Simulation summary

At the RPBE//rev-vdW-DF2 level, the dissociation of adsorbed SiH<sub>4</sub> into adsorbed SiH<sub>3</sub> and adsorbed H on the Si-terminated (111) surface of CoSi<sub>2</sub> precovered with 4.0 cyclopentadienyl (Cp) per nm² (A = 1.49 nm²) (remark: the layer has a lower arrangement that the search missed; the barrier may be too high, as the path starts above the reactants' lowest state; the saddle has no imaginary mode on a rigid slab; the layer rearranges into a higher form than its reference, and a lower one may exist; DFT didn't follow the whole path; the reactant is unbound in this method, so this means little) shows a forward activation barrier from the adsorbed reactant of 1.21 eV. According to r²SCAN, an excess Zn atom in non-crystalline Ru<sub>70</sub>Ta<sub>30</sub> (atom relaxed after insertion at the largest voids, unweighted mean over sites) (remark: not checked against measurements; a learned potential made the glass) has an E<sub>sol</sub> vs. bulk Zn of 0.11 eV. According to r2SCAN ΔSCF on HSE06 geometries, an O atom (bonded to 2 Si at 1.66 to 1.67 Å and 1 La at 2.71 Å; 2.5 Å from the defect's centre; at the SiO2/HfO2 interface nearest the channel's upper face) at an O vacancy with added F (charge +1; at the SiO2/HfO2 interface nearest the channel's upper face) in a stack of La-doped HfO<sub>2</sub>/SiO<sub>2</sub> bilayer on the Si(001) substrate (remark: atoms' shifts narrowly missed their lab check; one small model of the interface) has a ΔE<sub>B</sub>(O 1s) relative to the average inside the defect-free amorphous SiO<sub>2</sub> on the upper channel surface of 0.92 eV. At the r2SCAN+rVV10 level, Au incorporated on the Ga sublattice in GaSb (remark: the spin is unsure) shows a number of unpaired electrons in the -1 charge state of 1, a number of unpaired electrons in the -2 charge state of 0.0 and a local magnetic moment on the Au atom in charge state -1, within its PAW sphere of 0.09 Bohr magnetons. According to GGA-PBEsol, a perovskite-type BaTiO<sub>3</sub>/BaZrO<sub>3</sub> superlattice with (110) interfaces (1 cation planes alternating with 1, at zero stress, P4mm space group, pseudo-cubic axes ordered a ≤ b) (remark: not checked against measurements) has a unit-cell dimension a of 4.053 Å, a cell parameter along the b axis of 4.053 Å, a c lattice parameter of 4.169 Å, a V<sub>cell</sub>/Z of 68.48 Å3 and an average bond angle at anions shared by neighboring octahedra of 175.1 °. According to transition-state theory on rev-vdW-DF2//r2SCAN+rVV10, the reaction O-H* + InMe3 → O-InMe2* + CH4 (first ligand exchange) on α-quartz SiO<sub>2</sub>(0001) carrying 9.7 geminal silanols per nm² of surface (surface supercell of 1.44 nm²) (remark: r2SCAN+rVV10 missed its lab check on barriers) has a log10 of the surface reaction rate constant in s⁻¹, starting from the adsorbed state, at 300 °C of 9.0 and a log10 of the surface reaction rate constant in s⁻¹, starting from the adsorbed state, at 400 °C of 9.5. At the r2SCAN with half a core hole level, an O atom (neighbours Zn at 2.03 Å (which has 5 O), In at 2.11 Å (5 O), In at 2.16 Å (6 O), In at 2.28 Å (7 O)) in amorphous In-Ga-Zn-O (In:Ga:Zn = 10:1:1) (defect-free, melt-quenched sample 6, broadened by 1 eV, energy scale aligned to the experimental peak of ZnO) (remark: such values missed their lab check; a learned potential made the glass) shows an O K-edge XANES onset energy at σ = 0.25 Mb of 531.24 eV, an O K-edge XAS intensity-weighted average energy (IWAE, 528–548 eV) of 538.73 eV, an energy of the 1st of 4 peaks in the oxygen K-edge X-ray absorption spectrum of 533.2 eV, a position of the 2nd of 4 oxygen K-edge absorption peaks of 536.3 eV, an E<sub>peak</sub> (O K-edge absorption, peak 3 of 4) of 538.7 eV and a photon energy of the 4th of 4 absorption maxima at the oxygen K edge of 545.3 eV. According to r²SCAN, a Si dangling bond (backed by two Si and one Ge, a centre of the Pb family) with N in place of the Si near the interface of SiO2 on Si0.5Ge0.5(001) strained to Si (0.9 Å into the Si0.5Ge0.5 from interface 1) (remark: one site in one model; one charge is only metastable; the same calculation in HSE06 missed its lab check) has an E<sub>t</sub> − E<sub>v</sub> (0/-1), Si<sub>0.5</sub>Ge<sub>0.5</sub> of 1.02 eV, an E<sub>t</sub> − E<sub>v</sub> (0/-2), Si<sub>0.5</sub>Ge<sub>0.5</sub> of 0.88 eV and an E<sub>t</sub> − E<sub>v</sub> (-1/-2), Si<sub>0.5</sub>Ge<sub>0.5</sub> of 0.73 eV. According to HISS, a vacancy of Cd in zinc-blende CdTe (space group F-43m) (net spin 0 μB at charge 0 and 1 μB at charge -1) (remark: one charge is never the lowest (negative U); this method missed its lab check) has an acceptor level (0/-1) above E<sub>v</sub> of 0.77 eV and an acceptor level (0/-1) below E<sub>c</sub> of 1.08 eV. According to rev-vdW-DF2 with HSE06 band edges, interstitial W in MgZn7Se8 (space group F-43m) (an ordered alloy, with the pure elements as reservoirs) (remark: a lower state may be missing; not checked against measurements) has a defect formation energy at mid-gap of 5.20 eV and a stable charge state q at midgap E<sub>F</sub> of 2 e. At the HSE06-D3(BJ)//r2SCAN+rVV10 level, the reaction MgCp2 → Mg(C5H5)* + C5H5* (dissociative adsorption) on bare Ge(100), with buckled dimers (p(2×2)) (1.28 nm² cell) (remark: r2SCAN+rVV10 missed its lab check on barriers) shows an E<sub>a</sub> from an intermediate of 0.52 eV, an E<sub>TS</sub> − E(separated reactants) of -1.00 eV, a reverse barrier relative to an intermediate state of 0.45 eV and an energetic span δE, max(E<sub>j</sub> − E<sub>i</sub>) with state j after state i of 0.52 eV. At the rev-vdW-DF2 level, inward diffusion of F at the Co/Si-terminated CoSi(100) surface (1.3 F atoms/nm², from its most stable site up to 2.15 Å deep to that 2.15 to 4.3 Å deep) (remark: not checked against measurements; the saddle leads to a state with a displaced host atom; not the effective barrier, as the route passes a lower minimum that would trap the atom) shows an E<sub>TS</sub> − E<sub>IS</sub> without zero-point energy of 0.71 eV. According to RPBE//r2SCAN+rVV10, the removal of one surface atom as SiCl2(g) on initially clean Si(100)-p(2×2) with buckled dimers after adsorption of 5.1 HCl molecules per nm² (cell area 1.18 nm²) (remark: not checked against measurements; a rebuilt layer, which a real surface needn't reach; an upper bound) has a lowest removal energy found among the sites, with any ligands supplied by the surface of 1.20 eV. According to RPBE//rev-vdW-DF2, I elimination from adsorbed SiBrI to adsorbed SiBr on Si-terminated ZrSi<sub>2</sub>(021) (lattice axes c < a < b) (remark: not checked against measurements) has an energy change of the surface reaction, each species adsorbed on its own of -1.00 eV. At the HSE06 on r2SCAN+rVV10 geometries level, a free-standing (001) film of 6 cation layers cut from polar orthorhombic (Pca21) Hf0.5Zr0.5O2 (polar axis c, Hf and Zr in alternate planes, with 1 HF taken up on each face per 26 Å² cell, faces named by its polarization as cut) (remark: not checked against measurements; the film left that phase as it relaxed, and what it became depends on the search) shows a surface excess energy per unit area relative to the parent crystal and gaseous HF at 0 K, averaged over both sides of -0.014 J/m² and a ΔE vs. bulk m-phase (P21/c) and free HF at 0 K of 63.3 meV per cation. According to r²SCAN, an O atom (bonded to 3 Ga at 1.87 to 1.91 Å) in amorphous In-Ga oxide (In:Ga = 1:2) (defect-free, quenched sample 5) (remark: such values missed their lab check; a learned potential made the glass) has a ¹⁷O quadrupolar coupling constant C_Q of 5.81 MHz and an EFG asymmetry parameter η of 0.04. At the LAK with a full core hole on r2SCAN geometries level, an O atom (neighbours Ga at 1.84 Å (which has 4 O), Ga at 1.93 Å (6 O), Ga at 1.93 Å (5 O); 3.26 Å from the defect) at an O vacancy (charge 0; the missing O was bonded to 1 In and 3 Ga; nearest metals Ga at 1.3 Å, In at 2.2 Å, Ga at 2.4 Å, Ga at 3.0 Å and In at 3.5 Å) in In-Ga-O in the amorphous phase (In:Ga at. ratio 1:5) (broadening = 1 eV, energy calibrated to expt. ZnO peak) (remark: such values missed their lab check; a learned potential made the glass) shows an O K-edge XANES onset energy at σ = 0.25 Mb of 532.57 eV, an O K-edge XAS intensity-weighted average energy (IWAE, 528–548 eV) of 538.96 eV, an energy of the 1st of 3 peaks in the oxygen K-edge X-ray absorption spectrum of 534.9 eV, a position of the 2nd of 3 oxygen K-edge absorption peaks of 536.6 eV and an E<sub>peak</sub> (O K-edge absorption, peak 3 of 3) of 542.3 eV. At the ωB97M-V//r2SCAN+rVV10 level, the reaction Ge* + 2 Al(CH3)3(g) → [2 Al in Ge's place, with 2 CH3 adsorbed]* + Ge(CH3)4(g) at a top Ge atom (originally bonded to 5 O) on clean GeO<sub>2</sub>(110) (rutile) (cell area 1.43 nm²) (remark: not checked against measurements; a state may be metastable; sensitive to the slab's thickness) shows a conversion reaction energy of -8.83 eV. At the GGA-PBEsol level, W diffusion along the Σ3 (111)[1-10] symmetric tilt grain boundary in fcc Rh (remark: the same calculation in r2SCAN missed its lab check) shows an activation energy for migration of the W–vacancy pair on Rh sites along [1-10] of 2.28 eV and an activation energy for migration of the W–vacancy pair on Rh sites along [11-2] of 2.28 eV. At the r²SCAN level, an extra Ar atom in amorphous Ta2N (in one cell, at the highest saddle of the easiest endless path, with nearby atoms Ta 2.38, Ta 2.41, Ta 2.42, N 2.52, Ta 2.56, N 2.58, N 2.73 Å away, without zero-point energy) (remark: not checked against measurements; the chain of hops may not join up in DFT; for H in metallic glasses such barriers are mostly above the measured ones; a learned potential made the glass) shows an activation energy of permeation per atom, from Ar gas of 9.35 eV. At the CCSD(T)//ωB97X-D3(BJ) level, gaseous GeH(OMe)3 (name: trimethoxygermane) (remark: not checked against measurements; the ion is at best metastable) shows an adiabatic electron affinity (AEA) of -0.38 eV and a first VDE of the corresponding monoanion of 1.79 eV. According to r²SCAN, an extra Ni atom in amorphous SiOₓ with x = 1.5 (charge -1, mean over cells' lowest sites) (remark: the glass is a bond-switching model) has a total magnetic moment of 1 Bohr magnetons. At the r2SCAN + T-matrix and Boltzmann transport level, Fe incorporated on the B sublattice in BN (space group F-43m, #216) (defect conc. 1E20/cm3, q = -2, 3 unpaired e⁻, excl. free-carrier scattering) (remark: this method missed its lab check on dopants that give free carriers; the defect's scattering is probably a little low; leaves out scattering by the defect's spin or reorientation) shows a lattice contribution to thermal conductivity at 300 K including boundary scattering with L<sub>b</sub> = 20 nm of 52.7 W m⁻¹ K⁻¹, a lattice contribution to thermal conductivity at 300 K including boundary scattering with L<sub>b</sub> = 100 nm of 121 W m⁻¹ K⁻¹ and a lattice contribution to thermal conductivity at 300 K including boundary scattering with L<sub>b</sub> = 1000 nm of 203 W m⁻¹ K⁻¹. At the DD-PBE0 on HSE06 geometries level, Cr incorporated on the Si sublattice in zinc blende Si<sub>0.5</sub>Ge<sub>0.5</sub> (an ordered alloy, charge -1, spin 3/2, about C3v symmetry, nucleus: Si with 4 Ge at 2.37 to 2.40 Å, 4.07 Å from the atom with the most spin, mean of 3 alike) (remark: may be spin-contaminated; the isotropic part lacks core polarization) shows a Fermi-contact hyperfine coupling a for silicon-29 of -14.5 MHz and an A<sub>dip</sub>(²⁹Si) (A∥ = A<sub>iso</sub> + 2A_dip) of -0.87 MHz. According to HSE06 at r2SCAN's lattice, Ti incorporated on the Hf sublattice next to a H interstitial in ferroelectric orthorhombic HfO<sub>2</sub> (charge 0, C1 symmetry, local vibrational mode: the 2nd highest of 3, a bend or wag of H across its bond to O) has a mode frequency (harmonic) of 922 1/cm. According to harmonic transition-state theory on r2SCAN+rVV10//rev-vdW-DF2, the reaction Al(EtCp)Cl* → Al(EtCp)* + Cl* on Al-terminated Ni2Al3(10-11) (remark: the same calculation in rev-vdW-DF2 missed its lab check on barriers) has a log10 of the forward rate coefficient in s⁻¹ at 200 °C of 11.0, a log10 of the forward rate coefficient in s⁻¹ at 300 °C of 11.5, a log10 of the forward rate coefficient in s⁻¹ at 400 °C of 11.9 and a log10 of the reverse rate constant in s⁻¹ at 300 °C, per site at unit coverages of 8.5. At the rev-vdW-DF2//r2SCAN+rVV10 level, the ligand transfer F* + AlCl3 → Cl* + AlFCl2, which hands Cl to a top La atom (originally bonded to 9 F) on (0001) surface of LaF<sub>3</sub> (cell area 1.33 nm²) (remark: not checked against measurements) shows an energy of adsorption before the reaction step (negative if bound) of -1.98 eV, an E<sub>rxn</sub>, isolated reactants to isolated products of -0.35 eV, a reaction energy from the separated reactants to the adsorbed products, before desorption of -2.53 eV and a ΔE<sub>des</sub> of the gaseous product of 2.18 eV. According to r2SCAN+rVV10, a loss peak (mostly the antisymmetric N-H stretch of weakly hydrogen-bonded NH2 bonded to Hf) in the infrared difference spectrum (after less before, reacting groups only, field normal to the surface, 20 cm-1 line width) of the step N-H* + N-Hf(NH2)3* → (N)2Hf(NH2)2* + NH3 (earlier: HfCl4 binds at N-H and loses Cl as HCl, then NH3 replaces the grafted group's Cl with NH2, releasing HCl (three times)) on AlN(10-10), with one NH2 on each top Al and one H on each top N (0.9 nm² cell) (remark: not checked against measurements; the product may have lower forms) has an IR intensity loss per cell (equivalent single line of the same peak height) of 3.4 km/mol. At the rev-vdW-DF2 level, the elementary step cyclo[CCH(O)CH<sub>2</sub>CH<sub>2</sub>CCHCH<sub>2</sub>CH<sub>2</sub>]* + O* -> cyclo[CCCH<sub>2</sub>CH<sub>2</sub>CCH(O)CH<sub>2</sub>CH<sub>2</sub>]* + OH* on the Ir(100) surface shows a stretched C-H bond length in the TS geometry (bond breaking) of 1.29 Å, a d(H–O) at the transition state for the incipient bond of 1.32 Å, a modulus of the imaginary harmonic frequency of the transition structure on a rigid slab of 1317 1/cm, a net Bader charge of the adsorbate at the transition state of -1.39 e and a zero-point energy correction to the forward activation energy of -0.09 eV. At the optB86b-vdW on r2SCAN geometries level, Os incorporated on the Ir sublattice in IrO<sub>2</sub> (space group P4<sub>2</sub>/mnm, #136) (chemical-potential range limited by precipitation of the pure elements or by vacancies forming spontaneously, without other compounds as competing phases) (remark: not checked against measurements) shows a solution energy of Os under Ir-rich conditions, relative to bulk Os of -0.56 eV and a solution energy of Os under O-rich conditions, relative to bulk Os of -3.40 eV. According to HSE, Cu incorporated on the Mg sublattice in MgO (charge +1, spin 1, about Oh symmetry, nucleus: Mg with 6 O at 2.07 to 2.21 Å, 4.24 Å from the atom with the most spin, mean of 6 alike) (remark: the isotropic part lacks core polarization) has a ²⁵Mg principal hyperfine coupling constant of smallest magnitude of -0.17 MHz, an intermediate-magnitude principal value of the ²⁵Mg hyperfine tensor of -0.17 MHz and a largest-magnitude ²⁵Mg A-tensor eigenvalue of -0.74 MHz. At the RPBE//r2SCAN+rVV10 level, the reaction N-H* + N-SiHCl2* → (N)2SiHCl* + HCl (later ligand exchange; following N-H* + SiHCl3 → N-SiHCl2* + HCl; the grafted Si is bonded to one NH of the surface) on β-Si3N4(0001) with 6.0 NH2 and 6.0 NH per nm² (1.50 nm² cell) (remark: r2SCAN+rVV10 missed its lab check on barriers; a higher saddle may lie on the way; the saddle covers only a later part of the step; the saddle covers only part of the step) shows a reverse barrier from the adsorbed products of 0.38 eV.